Computed values

With transition-state theory on rev-vdW-DF2//r2SCAN+rVV10, we obtain for the reaction Hf(NEtMe)4 → Hf(NEtMe)3* + NEtMe* (Hf(NEtMe)4 = tetrakis(ethylmethylamido)hafnium) on unpassivated a-Al2O3 slab without adsorbates (1.11 nm² supercell, gas pressure 10 Pa) (remark: this method missed its lab check on sticking probabilities; an unconfirmed saddle; crowded by its periodic images; one patch of a glass that a learned potential made; with estimated vibrations) a log10 of the back-reaction rate constant in s⁻¹ at 250 °C of 12.3.

Calculations on Al on Si's site next to C on Si's site in alpha-quartz SiO2 in P3221 (charge -1, C1 symmetry, local vibrational mode: the 3rd highest of 5, in a phonon gap) with r2SCAN (remark: its lab check passed, but had no case like this) yield an ω_harm of 957 1/cm and a harmonic wavenumber ν̃ with the defect's carbon-12 atom replaced by carbon-13 of 944 1/cm.

With r2SCAN-D4/SMD//B3LYP-D4, we obtain for the Si–N bond-breaking reaction between H2F3⁻ and a cluster mimicking silicon nitride (SiF3-NHSiH3) under aqueous conditions (explicit solvation by 3 further H2O, 1 mol dm⁻³ etchant, by an associative mechanism) (remark: this method missed its lab check) a complexation free energy at 25 °C (reactant complex minus separated reactants) of 16.7 kJ/mol, an activation free energy ΔG‡ from the isolated reactants to TS1 at 25 °C (H transfer with formation of the Si-F bond) of 22.4 kJ/mol, a ΔG of the first intermediate (adduct) vs. separated reactants at 25 °C of -27.8 kJ/mol, a free energy of the hydrogen-transfer transition state TS2 with respect to the isolated reactants at 25 °C of -15.0 kJ/mol, a Gibbs free energy change from the separated reactants to the second intermediate, an adduct, at 25 °C of -28.2 kJ/mol and a relative Gibbs energy of the third transition state (Si-O bond formation, 25 °C, separated reactants = 0) of -15.1 kJ/mol.

Calculations on *CF3CHO → *CF3CO + *H over Ir(111) with optB88-vdW//rev-vdW-DF2 (remark: not checked against measurements) yield a ΔEr (each adsorbed species calculated separately) of -0.51 eV.

With rev-vdW-DF2, we obtain for Ni(CH2CHCH2)(ad) → Ni(CH2CHCH)(ad) + H(ad) on Al/Ni-terminated NiAl(110) precovered with Al(CH3) at 6.4 × 10¹⁴ cm⁻² (cell cross-section 0.94 nm^2) (remark: this method missed its lab check on clean surfaces' barriers; the layer rearranges into a higher form than its reference, and a lower one may exist) an intrinsic activation energy of the surface step, from the adsorbed reactant of 1.15 eV and a TS energy shift, covered minus clean surface, gas-referenced of 0.17 eV.

Calculations on the gas-phase reaction Mg(triaz)2 → Mg(triaz) + triaz (triaz: 1,3-diisopropyltriazenido) with a collision-limit estimate on ωB97M(2)//PBE0-D3(BJ) (remark: not checked against measurements) yield a log₁₀ of the upper-bound high-pressure-limit rate coefficient in s⁻¹ at 200 °C of -25.8, a log₁₀ of the upper-bound high-pressure-limit rate coefficient in s⁻¹ at 300 °C of -17.5 and a log₁₀ of the upper-bound high-pressure-limit rate coefficient in s⁻¹ at 400 °C of -11.8.

With B3LYP-D4/C-PCM with no outer waters, we obtain for [Sb(C6H4O2)(OH)(H2O)] in aqueous solution (seesaw, singlet, ligand bound by 2 phenolic O; ligand, in any protonation state: catecholate) an oxygen–hydrogen bond length for the most positive hydrogen of 0.972 Å, a zero-point vibrational energy (ZPVE) of 324.4 kJ/mol and a coordination number of the Sb center of 4.

Calculations on a vacant Ge lattice site in zinc-blende Ge0.5Si0.5 (ordered structure, +2 charge state, electron-phonon scattering neglected) with HSE06 (partly with r2SCAN force constants) + T-matrix and Boltzmann transport (remark: the same calculation in r2SCAN missed its lab check on dopants that give free carriers; from a small supercell, whose images affect the defect strongly; the real, disordered material conducts heat much less well; a lower structure may have been missed; this charge state may not be the stable one; rough, as an atom is too loosely held to be harmonic) yield a defect density required to reduce the lattice thermal conductivity by 10% at 300 K of 4.1e+17 per cm³ and a defect density required to reduce the lattice thermal conductivity by 50% at 300 K of 8.6e+18 per cm³.

Calculations on *CH2C(O)CHNCH2O → *CH2NCHC(CH2)O + *O over Cu(111) with rev-vdW-DF2 (remark: this method missed its lab check) yield an intrinsic activation energy of the surface step, from the adsorbed reactant of 0.84 eV.

With r2SCAN with semicore states, we obtain for an O atom (bonded to 1 In and 2 Ga at 1.88 to 2.17 Å) in amorphous In-Ga-Zn oxide (In:Ga:Zn = 3:2:1) (defect-free, quenched sample 1) (remark: such values missed their lab check; a learned potential made the glass) a ¹⁷O quadrupole coupling C_Q (eQV_zz/h) of 3.81 MHz.

With r2SCAN+rVV10, we obtain for an m-HfO2 (111) slab in vacuum (P21/c, 5 cation layers) (peroxo groups on both surfaces from 1 additional O per 49 Å² on each) (remark: not checked against measurements; rough) a triplet–singlet energy difference (positive when the singlet is lower) of 3.3 eV.

With PBE0-D3(BJ) on r2SCAN+rVV10 geometries, we obtain for one Ne atom in amorphous SiOCN with 11% H (modelled as Si40O40N18C10H14) (remark: not checked against measurements; the glass is a bond-switching model; in some cells the top is approximate, as no saddle converged) a median percolation barrier for permeation through 5 glass cells, each measured from the free gas of 0.34 eV and a median migration energy Em of 5 model cells (deepest site to the peak of the lowest-barrier path across the glass) of 0.44 eV.

With HSE06, we obtain for one F atom replacing one O atom in amorphous In-Zn oxide (In:Zn atomic ratio 1:5) (averaged over sites, EF = CBM, ½F2 and ½O2 references) (remark: a learned potential made the glass; not checked against measurements) a charged-state formation energy (q = +1) of -1.16 eV.

Calculations on hexagonal wurtzite AlN with a cation-site Be fraction of 8.33% and an anion-site O fraction of 8.33% (zero stress, one Al44Be4N44O4 special quasirandom structure (SQS), single-domain) with r2SCAN+rVV10 (remark: not checked against measurements) yield a piezoelectric stress constant e33 of 1.60 C/m2, a piezoelectric stress constant e31 of -0.38 C/m2, a piezoelectric stress constant e15 of -0.23 C/m2 and a substrate-clamped piezoelectric coefficient (e31,f) of -0.80 C/m2.

With r2SCAN, we obtain for a Zn atom (bonded to 4 O; 2.93 Å from the defect) at interstitial H (charge -1; as a hydroxyl; nearest metals Ga at 2.3 Å, Zn at 2.4 Å, In at 2.6 Å, Zn at 2.9 Å and In at 3.0 Å) in low-density a-InGaZnO4 model with ρ = 4.75 g·cm⁻³ (remark: such values missed their lab check; a learned potential made the glass; metals trap two of the electrons, and in HSE06 such forms are almost never as stable as charge +1; the sign means little, as η is near 1) a C_Q(⁶⁷Zn) of 9.0 MHz and a quadrupolar asymmetry parameter ηQ of 0.93.

With r2SCAN-D4/SMD//B3LYP-D4 with 12 explicit outer waters, we obtain for the formation of [HfF2(H2O)6]²⁺ from [HfF(H2O)7]³⁺ and F⁻ in aqueous solution with release of H2O (remark: the same calculation in ωB97M-V/SMD missed its lab check; the method's mean absolute error on like measurements is 1.9 log units) a decadic logarithm of the complexation constant at 25 °C of 4.7.